DFT (LDA) run on Ge₅Si₇ [Cm], neutral vacant silicon site (Va_Si) (site 2 of 7), 36-atom supercell (remark: doubtful) finished: total magnetic moment per cell = 0.333 Bohr magnetons, largest local magnetic moment (spin contribution) = 0.168 Bohr magnetons
DFT-PBEsol run on NiAs-type VP [P63/mmc], (10-10) surface, 8.0 Å film finished: surface energy = 1.91 J/m²
DFT (r2SCAN) run on MgCdZnO₃ [Cm], neutral vacant cadmium site (Va_Cd) (site 1 of 2), pure-element reservoirs, 36-atom supercell finished: ΔEf = 5.49 eV
DFT (r2SCAN) run on Nb₂VCN₂ [I4/mmm] finished: a-axis lattice constant = 3.061 Å, c = 13.33 Å
DFT (r2SCAN) run on TiSn₂Se₆ [P-3m1], neutral tin-on-titanium antisite (Sn_Ti), pure-element reservoirs, 36-atom supercell (remark: doubtful: it includes the strain energy of another functional's geometry) finished: ΔEf = 2.82 eV
PBE+D3(BJ) run on CuBr₂, neutral vacant copper site (Va_Cu) in a sheet, 36-atom supercell (remark: doubtful: the cells may be in different spin or electronic states, so their differences needn't come from the stated change) finished: workfunction = 5.82 eV
DFT-PBE run on HfZrN [Pmn21], (100) surface, 6.6 Å film finished: workfunction = 3.18 eV
DFT (r2SCAN) run on scheelite-type NaReO₄ finished: a-axis lattice constant = 5.345 Å, c = 11.57 Å [measured: a = 5.36, c = 11.72 Å (scheelite type)]
PW91 run on rock-salt NaF (001) [Fm-3m], 4.7-Å-thick slab finished: theoretical VBM–CBM gap = 5.50 eV [measured: bulk NaF (NaCl structure, Fm-3m): band gap 11.6 eV]
PET-OMat-S (machine-learned potential) run on khatyrkite (Al₂Cu), (100) surface plane, 12.2-Å-thick slab finished: surface energy = 1.23 J/m²
DFT-PBEsol run on Bi2O2Te [I4/mmm] finished: electronic density of states near the Fermi level (within about 0.2 eV) = 0.056 states/eV per atom
DFT-PBE run on MnFe2O4 [Fd-3m] finished: electronic density of states near the Fermi level (within about 0.4 eV) = 0.672 states/eV per atom, spin polarization around the Fermi energy = -80.03 %, largest local magnetic moment (spin contribution) = 4.123 Bohr magnetons [measured: ordered moment 4.6 μB (spinel, for Mn, 4.2 K, tetrahedral A site, neutron diffraction)]